Calculated properties

At the r²SCAN level, Zn3Ag2Cu (space group P4/mmm) shows a root-mean-square Fermi velocity of 13.71 10⁵ m/s.
At the r²SCAN level, SnAlSr (space group P6_3/mmc) shows a density of 4.48 g/cm³, an energy above competing phases of 1 meV/atom, a cohesive energy of 3.41 eV/atom and a states at Fermi level of 0.16 per eV per atom.
At the r²SCAN level, Cu3Ge2 (space group Pnma) shows a volume of 14.0 Å³/atom.
According to r2SCAN+rVV10, diphosphorus trisulfide (P2S3) (space group P2_1/c) has a shear modulus of 13 GPa and a Young's modulus of 31 GPa.
According to r2SCAN+U, CrBO3 (space group R-3c) (temperature: 300, grain: 20) has a share of the heat-carrying phonons' scattering that is by four-phonon collisions at 300 K by the Boltzmann equation in r2SCAN+U of 2.8 % and a free path beyond which half of the heat is carried at 300 K by the Boltzmann equation in r2SCAN+U of 73.8 nm.
According to r²SCAN, IrLa2Te (space group R-3m) has a width of the hyperbolic range of photon energy of 0.00 eV, a chroma C* of 8, a lightness L* of 68, a redness a* of 4, a yellowness b* of -8 and a least plasma energy over polarisations of 3.46 eV.
According to r2SCAN+rVV10, Cd11Ge2Te11 (space group Pmm2) has a volume of 33.6 Å³/atom.
According to anisotropic Eliashberg theory in r2SCAN, Nb2Ti (space group P2_1/m) has a superconducting temperature by anisotropic Eliashberg theory in r2SCAN, with any correction for spin-orbit coupling of 13.5 K.
According to HSE, MgSi2As2Br2 (space group R-3m) has a calculated least direct gap of 2.77 eV.
At the r²SCAN level, a (001)-oriented AlInZn4MgO8 surface (space group Pm) shows a surface energy of 0.63 J/m2.
At the r2SCAN+rVV10 level, In4Te7Se3 (space group Pm) shows a shear modulus of 17 GPa and a Young's modulus of 41 GPa.
According to r²SCAN, NaLiBeF4 (space group I-4) has a net magnetic moment of 0.00 μB/atom.
According to HSE, ZnPtO2 (space group C2/m) has a volume of 11.3 Å³/atom.
At the r²SCAN level, Mg3ScSi4 (space group Pmm2) shows a shear modulus of 40 GPa and a Young's modulus of 102 GPa.
At the strained cells' levels (r2SCAN, without spin-orbit coupling) level, Ca6CBi2 (space group Fm-3m) (temperature: 900, bands: hse06, carriers: electrons, doping: 19) shows an electrons' deformation potential of 3.1 eV.
According to r²SCAN, NiMg (space group Pm-3m) has a volume of 13.7 Å³/atom.